{"formula": "Zn2In2MgSr", "sg": "P-3m1", "xc": "PET-OMAD-S (machine-learned potential)", "energy of formation [eV/atom]": -0.25}
{"formula": "Sr3AsCl3", "sg": "Pm-3m", "xc": "PET-OMAD-S (machine-learned potential)", "volume [Å³/atom]": 31.2}
{"formula": "Co4LuLa3Si4", "sg": "I4mm", "xc": "rev-vdW-DF2", "remark": "doubtful: it includes the strain energy of another functional's geometry", "energy of mixing from LaCoSi and LuCoSi in the P4/nmm structure [meV/atom]": 19.13}
{"formula": "OsSi4P4", "sg": "P1", "xc": "r²SCAN", "volume [Å³/atom]": 16.9}
{"formula": "potassium lanthanum sulfide (KLaS2)", "sg": "R-3m", "case": "+3% uniaxial strain along [1-100]", "xc": "GGA-PBEsol", "static permittivity": 13.1}
{"formula": "Pt2Sc3", "sg": "P-3m1", "xc": "PET-OMat-S (machine-learned potential)", "volume [Å³/atom]": 20.6}
{"formula": "AlScSi", "sg": "P-62m", "xc": "r²SCAN", "density of states within about 0.2 eV of the Fermi level [states/eV per atom]": 0.402}
{"formula": "In2ScYN4", "sg": "P-42m", "xc": "rSCAN", "volume [Å³/atom]": 15.8}
{"formula": "ZnAl2O4 spinel", "sg": "Fd-3m", "case": "-1.5% uniaxial strain along [111]", "xc": "DD-PBE0", "theoretical smallest direct gap [eV]": 7.335}
{"formula": "Pt2Rh", "sg": "Immm", "xc": "r2SCAN+rVV10", "volume [Å³/atom]": 14.6}
{"formula": "ZnTiSc2C", "sg": "P4/mmm", "xc": "MACE-MPA-0 (machine-learned potential)", "elastic constant C44 [GPa]": 57.82, "Poisson's ratio (Hill average)": 0.232, "longitudinal speed of sound in a polycrystal [km/s]": 6.373, "transverse speed of sound in a polycrystal [km/s]": 3.764, "elastic Debye temperature [K]": 485.2}
{"formula": "AlCu2Ti", "sg": "Fm-3m", "case": "+1.6% biaxial strain in the (001) plane, other dimensions held", "xc": "GGA-PBEsol", "theoretical band gap [eV]": 0.00}
{"formula": "V2TiWS8", "sg": "Pmm2", "xc": "vdW-DF2", "energy of formation [eV/atom]": -1.01}
{"formula": "YCsS2O8", "sg": "P-3m1", "xc": "r2SCAN+D3(BJ)-ATM", "volume [Å³/atom]": 18.2}
{"formula": "BSeF", "sg": "Amm2", "case": "on the lattice of BSF", "xc": "HSE06+D3", "lowest optical phonon at the zone centre (negative if imaginary) [cm⁻¹]": 82.20}
{"formula": "In2TlMn3Ti6", "sg": "Cmmm", "xc": "vdW-DF3-opt2", "density of states within about 0.4 eV of the Fermi level [states/eV per atom]": 0.646}
{"formula": "Ti2Pt2S3Se5", "sg": "Pm", "xc": "rVV10", "energy of formation [eV/atom]": -0.77}
{"formula": "Al5Ir3", "sg": "P2/m", "xc": "r²SCAN", "volume [Å³/atom]": 15.9}
{"formula": "titania(B)", "case": "+0.5% uniaxial strain along [010]", "xc": "TM", "energy relative to the unstrained cell [meV/atom]": 0.171, "uniaxial stress, positive in tension [GPa]": 1.210}
{"formula": "CoMn2Ge", "sg": "F-43m", "case": "-3% biaxial strain in the (001) plane, other dimensions held", "xc": "r²SCAN", "shortest distance from Mn to its first shell of neighbours [Å]": 2.526, "longest distance from Mn to its first shell of neighbours [Å]": 2.526}
{"formula": "NaYSTe", "sg": "Cmmm", "xc": "r2SCAN+D3(BJ)", "hole mass (harmonic mean over directions) [m_e]": 0.334, "highest zone-centre vibration of the computed cell [cm⁻¹]": 299.0}
{"formula": "zinc(II) oxide (ZnO)", "sg": "P3m1", "xc": "BEEF-vdW", "theoretical smallest direct gap [eV]": 0.848, "experimental value": "ZnO (P63mc): band gap = 3.37 eV (300 K)"}
{"formula": "B4P2AsSb", "sg": "R3m", "case": "at 12 GPa", "xc": "GGA-PBEsol", "volume [Å³/atom]": 12.6}
{"formula": "TaAgCo2", "sg": "P4/mmm", "xc": "r²SCAN", "remark": "doubtful: the average over energy may be far from the value at the Fermi level itself, and can even change the other way", "density of states within about 0.2 eV of the Fermi level [states/eV per atom]": 0.391}